Sc7Ge2Te2 (space group Imm2, No. 44), (010) surface plane, d_slab = 20.6 Å by r2SCAN+rVV10 -> surface energy 1.64 J/m2
In2AlPAs2 (space group I-4m2, No. 119), (100) surface plane, d_slab = 8.3 Å by DFT-HSE06 -> surface energy 0.65 J/m2
La3Bi2Se (space group P-3m1), (10-10) surface, 15.7 Å film by DFT-r2SCAN -> surface energy 1.24 J/m2
Hf2ZrC3 (space group I4/mmm, No. 139), (110) surface plane, d_slab = 9.3 Å by r2SCAN+SOC (remark: doubtful: it includes the strain energy of another functional's geometry) -> surface energy 1.84 J/m2
CaAg2SnS4 (space group I-42m, No. 121), (100) surface plane, d_slab = 12.2 Å by r2SCAN+D3(BJ)-ATM (remark: doubtful: it includes the strain energy of another functional's geometry) -> surface energy 0.78 J/m2
ScNiCu (space group I4mm, No. 107), (110) surface plane, d_slab = 9.0 Å by PET-OMat-S (machine-learned potential) -> surface energy 1.23 J/m2
In4SbSe3 (space group I4/mmm, No. 139), (100) surface plane, d_slab = 5.9 Å by DFT (LDA) (remark: doubtful: it includes the strain energy of another functional's geometry) -> surface energy 0.36 J/m2
VMn2Co (space group Fm-3m), (110) surface, 4.0 Å film by MACE-MPA-0 (machine-learned potential) -> surface energy 2.10 J/m2
NpIr2Si2 (space group P4/nmm, No. 129), (100) surface plane, d_slab = 4.1 Å by DFT-PBEsol (remark: not the ground state) -> surface energy 1.86 J/m2
Sc6TaO12 (space group R-3), (11-20) surface, 9.2 Å film by GAM (remark: doubtful: it includes the strain energy of another functional's geometry) -> surface energy 0.84 J/m2
CaZr5N6 (space group C2/m), (010) surface, 9.7 Å film by DFT-HSE06 (remark: doubtful: it includes the strain energy of another functional's geometry) -> surface energy 3.25 J/m2
LaRhSb2 (space group P4/nmm), (100) surface, 13.1 Å film by DFT-HSE06 (remark: doubtful: it includes the strain energy of another functional's geometry) -> surface energy 0.78 J/m2
Co3Ni (space group Pm-3m), (111) surface, 6.0 Å film by DFT (LDA) (remark: doubtful: it includes the strain energy of another functional's geometry) -> surface energy 3.08 J/m2
K2CuIrH6 (space group P-3m1, No. 164), (11-20) surface plane, d_slab = 8.4 Å by DFT-r2SCAN -> surface energy 0.38 J/m2
IrSbP (space group P21/c, No. 14), (010) surface plane, d_slab = 12.3 Å by TM (remark: doubtful: it includes the strain energy of another functional's geometry) -> surface energy 1.59 J/m2
Mg2GeSe4 (space group I-42m), (101) surface, 10.5 Å film by DFT-HSE06 -> surface energy 0.30 J/m2